First-principles data

Formula & Symmetry & Functional & States at Fermi level with spin-orbit coupling [per eV per atom] \\
\hline
Ac4Cu3MnO12 & #229 & r²SCAN+U & 0.08 \\
NiRuTe4 & #14 & r2SCAN & 0.08 \\
Zr3Cu4Sn6 & #139 & r2SCAN & 0.27 \\
Sc3AgAu2 & #164 & r2SCAN & 0.66 \\